The (110) surface of TaNb2Mo3 (P4/mmm) (4.5 Å film) was studied in DFT-r2SCAN, where its E_vac − EF equals 4.49 eV.